Simulation summary

Ba$_2$BiLaNi$_2$O$_{12}$Ru$_2$ in No. 148
functional: r2SCAN
spin-spiral energy gain over the lowest collinear state: 0.0 meV per magnetic atom
spin-spiral twist rate q: 0 ° per nm
canting angle from collinear alignment of the spin spiral's closest spins that rotate relative to each other: 0.00 °
fractional lowering of the spin-twist energy by competing exchange: 10 %